BeCd3TeSe3 (R3m) / DFT-PBEsol / electron band mass: 0.10 m_0
Sc2Te3 (C2/c), (010) surface, 18.3 Å film / DFT-r2SCAN / surface energy σ: 0.3 J/m²
RuLuNaH$_{6}$ (F$\bar{4}$3m), Hf$_{Lu}$, 1 in every 4 substituted / LDA (VWN) (remark: doubtful) / total magnetization of the cell: 0.001 μ_B / largest local spin magnetic moment μ$_{spin}$: 0.000 μ_B
Hg$_{4}$Cd$_{2}$Se$_{3}$S$_{3}$ (P1) / DFT-r2SCAN / CdHg$_{2}$Se$_{3}$–CdHg$_{2}$S$_{3}$ mixing energy (Cc endmembers as reference): 6.824 meV/atom
InAgSr (P$\bar{6}$2m) / DFT-r2SCAN / cell volume per atom: 27 Å^3/atom
Ti$_{2}$CSb (R$\bar{3}$m), (11$\bar{2}$0)-oriented surface, film 9.6 angstroms in thickness / DFT-r2SCAN / electronic density of states near the Fermi level (within about 0.2 eV): 0.631 states/eV per atom
HgCd$_{3}$SeS$_{3}$ (Amm2) / PBEsol+D3 (remark: doubtful: the gap is so narrow that the bands may be inverted) / electron band mass: 0.04 m_0
CaSbO$_{4}$ (P$\bar{1}$) / TASK (remark: doubtful) / m$_{h}$* (harmonic average over directions): 8.876 m_0
titanium monosilicide (Cmcm), (010)-oriented surface, film 14.0 angstroms in thickness / PET-OMat-S (machine-learned potential) / surface energy σ: 1.7 J/m²
Nb2CSe2 (P-3m1), N substituting for C, 11.1% N / DFT-r2SCAN (remark: doubtful: the cells may differ in a second way, such as a distortion that only some of them made, so their differences needn't come from the stated change) / electronic density of states near the Fermi level (within about 0.4 eV): 0.239 states/eV per atom
TaAgRb$_{2}$S$_{4}$ (Fddd), (010)-oriented surface, film 6.8 angstroms in thickness / DFT-r2SCAN / surface energy σ: 0.2 J/m²
AgTeI (C2/m) / PET-MAD-S 1.6 (machine-learned potential) / cell volume per atom: 33 Å^3/atom
AgPdSrBa (F$\bar{4}$3m), Va$_{Sr}^{0}$, 32-atom supercell / SOGGA / electronic density of states near the Fermi level (within about 0.4 eV): 0.455 states/eV per atom
Zn$_{3}$CdSe$_{2}$Te$_{2}$ (Pmm2), Va$_{Cd}^{0}$, 32-atom supercell, referenced to the pure elements / SevenNet-0 (machine-learned potential) / defect formation enthalpy ΔH$_{f}$: 1.6 eV
Sn2Si5C (Pm), B substituting for C, 1 in 4 / TM / electronic density of states near the Fermi level (within about 0.4 eV): 0.199 states/eV per atom
Hf2MoPd (Fm-3m), (110) surface, 4.6 Å film / PBEsol+DMFT / long-time d-shell moment in the paramagnet (maximum over sites): 0.128 μ_B / maximum equal-time d-shell moment: 1.780 μ_B / effective mass enhancement: 1.064
Rh$_{4}$MgSr$_{2}$Ge$_{3}$ (C222), Al$_{Ge}$ (4-fold site), 1 in every 9 substituted / DFT-HSE06 / substitutional energy: -0.1 eV
Bi$_{5}$Sb$_{7}$ (Cm), Va$_{Sb}^{0}$ (site 1 of 5), 36-atom cell, Bi-rich growth conditions / DFT-PBEsol (remark: doubtful) / defect formation enthalpy ΔH$_{f}$: 1.4 eV
Hf3Ti2In3 (P63/mcm) / GAM / electronic density of states near the Fermi level (within about 0.4 eV): 1.050 states/eV per atom
Au5Sn (R32), Ti substituting for Au (next to 9 Au and 3 Sn), 1 in 20 / DFT-PBEsol / unit-cell edge length a: 5.086 Å / lattice parameter c: 14.33 Å / mean dopant-site bond length (CN = 12): 2.896 Å / volumetric strain based on volume per atom: -0.213 %
ZnHgTe$_{2}$ (Pna2$_{1}$), (100)-oriented surface, film 11.5 angstroms in thickness / rMS-RPBEl / E$_{vac}$ − E$_{VBM}$: 5.0 eV
CuPdMgO$_{4}$ (Imma) / PBEsol+DMFT / long-time d-shell moment in the paramagnet (maximum over sites): 0.905 μ_B / maximum equal-time d-shell moment: 0.964 μ_B
YHBrI (P$\bar{3}$m1), 2D form, 2 monolayers / MS0 / E$_{vac}$ − E$_{VBM}$: 6.5 eV
Fe$_{7}$Zr$_{6}$ (R$\bar{3}$m), (10$\bar{1}$1)-oriented surface, film 4.2 angstroms in thickness / PET-OMat-S (machine-learned potential) / surface energy σ: 2.0 J/m²
Ni$_{8}$Mn$_{3}$Sc (P3m1), Cu$_{Mn}$ (next to 3 Mn, 12 Ni and 1 Sc), 1 in every 9 substituted / DFT-PBEsol / unit-cell edge length a: 4.669 Å / lattice parameter c: 7.594 Å / mean dopant-site bond length (CN = 16): 2.740 Å / volumetric strain based on volume per atom: -0.338 %
Ba$_{2}$LiNaH$_{6}$ (P4/mmm), Ca$_{Na}$, 1 in every 4 substituted / DFT-r2SCAN (remark: doubtful) / total magnetization of the cell: 0.184 μ_B / largest local spin magnetic moment μ$_{spin}$: 0.010 μ_B
Ga$_{4}$Zn$_{3}$MgBa$_{2}$ (P$\bar{4}$m2), Va$_{Ga}^{0}$ (site 1 of 3), 30-atom supercell, referenced to the pure elements / DFT-PBEsol / defect formation enthalpy ΔH$_{f}$: 1.1 eV
Ag2AuGaF6 (C2/m) / HISS / calculated bandgap energy: 3.8 eV
In$_{4}$Rh$_{5}$Zr (P4/mmm), (110)-oriented surface, film 9.2 angstroms in thickness / DFT-r2SCAN / mean nearest-neighbor separation: 2.707 Å / z$_{max}$ − z$_{min}$ of the slab's atomic positions: 7.375 Å / shortest interatomic distance d$_{min}$: 2.621 Å
Zn$_{7}$AgBa$_{2}$ (P$\bar{4}$m2), Al$_{Zn}$ (site 3 of 5), 1 in every 28 substituted / DFT-PBEsol / substitutional energy: -0.1 eV
Ca2RhNi3Sb4 (C222), Pd substituting for Ni (4-fold site), 1 in 9 / DFT-PBEsol / electronic density of states near the Fermi level (within about 0.4 eV): 0.577 states/eV per atom
AgPt$_{3}$Y$_{2}$Ge$_{4}$ (P$\bar{4}$m2) / rMS-RPBEl / electronic density of states near the Fermi level (within about 0.4 eV): 0.411 states/eV per atom